First-principles data

| formula | symmetry | case | method | remark | result |
|---|---|---|---|---|---|
| monoclinic Li3AlGa2O6 | C2/m | - | PBEsol | doubtful | hole conductivity effective mass (directional harmonic mean) 0.892 m0 |
| MgCdS2 | P4/mmm | - | PBE | doubtful: the gap is so narrow that the bands may be inverted | hole conductivity effective mass (directional harmonic mean) 0.398 m0 |
| rhombohedral CdInAlO4 | R3m | - | PBE | - | hole conductivity effective mass (directional harmonic mean) 2.965 m0; arithmetic mean of the Voigt and Reuss shear moduli 40.48 GPa; aggregate Young's modulus Y (VRH) 111.2 GPa; elastic stiffness c11 199.6 GPa; elastic stiffness c12 106.1 GPa |
| monoclinic ordered Mg0.5Cd0.5Se0.5S0.5 | Cm | - | LDA | - | hole conductivity effective mass (directional harmonic mean) 0.373 m0; E_mix (ref. MgCdS2 and MgCdSe2, both P3m1) 6.093 meV per atom |
| orthorhombic ordered Ga0.8Al0.2Sb | Imm2 | - | r²SCAN | - | hole conductivity effective mass (directional harmonic mean) 0.088 m0 |
| cubic ordered Cs0.75K0.25NaSe | P-43m | - | RPBE | - | hole conductivity effective mass (directional harmonic mean) 1.923 m0 |
| Al4PSbAs2 | Cm | - | LDA | - | hole conductivity effective mass (directional harmonic mean) 0.224 m0 |
| trigonal HfSSe | P3m1 | 2D sheet, 1-layer-thick film | PBE | - | hole conductivity effective mass (directional harmonic mean) 0.204 m0 |
| monoclinic ordered Ga0.375Al0.625Sb0.375As0.625 | Cm | - | PBE+D3 | - | hole conductivity effective mass (directional harmonic mean) 0.125 m0 |
| SnGeSi18 | Cm | - | BLYP | - | hole conductivity effective mass (directional harmonic mean) 0.237 m0 |
| AgSbBr4 | P2/m | sheet, 2 layers | LDA | - | hole conductivity effective mass (directional harmonic mean) 1.309 m0 |
| monoclinic CaMgMn3O8 | Cm | - | TPSS | - | hole conductivity effective mass (directional harmonic mean) 5.974 m0; highest spin moment of any atom 2.760 μB |